Computed values

compound	system	method	remark	electron affinity E<sub>vac</sub> − E<sub>C</sub> (bulk E<sub>C</sub>, avg. of both faces) [eV]
free-standing (011) slab of monoclinic (P21/c) ZrO<sub>2</sub> with 8 cation layers	exchange of one O for 2 F on both faces, 2 per face per 38 Å² cell	r2SCAN+rVV10	not checked against measurements; the k-mesh can miss a band edge	5.42
a free-standing (100) film of 6 cation layers cut from antipolar orthorhombic (Pbca) HfO2	indexed on a 10.0 × 5.2 × 5.0 Å cell, with 1 × (O replaced by 2 F) on each face per 26 Å² cell	r2SCAN+rVV10	not checked against measurements; the k-mesh can miss a band edge	4.29
free-standing (001) slab of monoclinic (P21/c) Hf<sub>0.5</sub>Zr<sub>0.5</sub>O<sub>2</sub> with 6 cation layers	Hf and Zr planes interleaved one by one, 1×2 periodic cell, both faces bare	HSE06 on r2SCAN+rVV10 geometries	not checked against measurements; the k-mesh can miss a band edge	3.31